Simulation summary

Formula & Symmetry & Functional & ΔEf [eV atom⁻¹] \\
\hline
CaPtGa & P63/mmc & SevenNet-l3i5 (machine-learned potential) & -0.87 \\
La6N4TeS & #12 & HSE06 & -1.57 \\